First-principles data

- tetragonal Na2BrI (No. 123), P2/m ordered phase, 67% dissimilar pairs: r2SCAN ΔE vs. R-3m order 11.83 meV per atom
- tetragonal TiAg (No. 123): AM05 (remark: doubtful: it includes the strain energy of another functional's geometry) ΔE vs. R-3m order -62.29 meV per atom
- tetragonal SnGeSe2 (No. 123): PBEsol ΔE vs. R-3m order 28.62 meV per atom